With sX-LDA, we obtain for tetragonal In3Ga2P5 (I-4m2, #119) a calculated band gap of 1.2 eV.